First-principles data

With PBE+D3(BJ), we obtain for the (10-10) surface of InGaAl2O6 in P-3m1 (8.2 Å film) a conduction band minimum below the vacuum level of 4.4 eV. Calculations on a sheet of InGaS2 in P3m1 (2 layers) with PBE+D3(BJ) (remark: doubtful) yield a conduction band minimum below the vacuum level of 4.9 eV. With HSE06@PBE, we obtain for the (110) c-BP surface (9.6 Å thick) a conduction band minimum below the vacuum level of 4.8 eV. With DFT-PBEsol, we obtain for a (11-20) film of MgZnSe2 (about 8 Å thick) a conduction band minimum below the vacuum level of 3.7 eV. Calculations on the (010) GaNbO4 surface in Cmmm, orthorhombic (10.0 Å thick) with HSE06@PBE yield a conduction band minimum below the vacuum level of 4.8 eV. Calculations on a sheet of InSbSeTe2 in R3m, rhombohedral (1 ML) with DFT (LDA) (remark: doubtful) yield a conduction band minimum below the vacuum level of 4.6 eV. With TPSS, we obtain for the (11-20) MgZnO2 surface in P3m1, trigonal (9.9 Å thick) a conduction band minimum below the vacuum level of 3.6 eV. With DFT (LDA), we obtain for a sheet of α-MoCl3 (1 ML) (remark: doubtful) a conduction band minimum below the vacuum level of 5.3 eV.